Q: What does r²SCAN+rVV10 give for a vacuum-separated ZrO2 (101) slab containing 6 cation planes and constructed from the tetragonal structure (space group P42/nmc) (indexed on a 3.6 × 3.6 × 5.2 Å cell, with 2 H2O taken up on each face, doped with 2 Gd for Zr and 1 O vacancy per 45 Å² cell, dopants in the second cation layer) (remark: not checked against measurements; includes a lasting rearrangement of the host)?
A: The mean effective coordination number of Gd is 7.6, the mean bond length of Gd is 2.356 Å, the mean Bader charge of Gd is 2.13 e, the shortest distance from Gd to Gd is 3.57 Å, the shortest distance from Gd to O vacancy is 4.04 Å and the mean change in the bond vectors far from the dopants is 0.03 Å.

Task: estimate the LAK on r²SCAN geometries result for an O atom (bonded to 3 In; 3.87 Å from the defect) at an O vacancy holding two H (charge +2; as one H on metal and a hydroxyl; the missing O was bonded to 2 In and 2 Zn; nearest metals Zn at 1.9 Å, In at 2.1 Å, Zn at 2.6 Å, In at 3.0 Å and In at 3.6 Å) in amorphous oxide of In and Zn in the atomic ratio 1:1 (remark: such values missed their lab check; a learned potential made the glass).
Answer: quadrupole coupling C_Q of ¹⁷O 3.38 MHz

Q: What does HISS + transition-state theory with r²SCAN prefactors give for oxygen vacancy in amorphous In–Ga–Zn–O (In:Ga:Zn = 2:1:1) (sample mean) (remark: a learned potential made the glass; not checked against measurements)?
A: The log10 of the defect's diffusivity in cm²/s (charge +2, at 100 °C) is -20.7 and the log10 of the defect's diffusivity in cm²/s (charge +2, at 200 °C) is -16.5.

Q: What does RPBE//rev-vdW-DF2 give for CH3CHI adsorbed on Mo(110) with a precoverage of 10.7 CO nm⁻² (lateral cell area: 1.12 nm²) (remark: the same calculation in rev-vdW-DF2 missed its lab check on clean surfaces; the layer rearranges into a higher form than its reference, and a lower one may exist; an adsorbed state may be short-lived)?
A: The formation energy (against CH4(g), HI(g) and H2(g)) is 4.66 eV.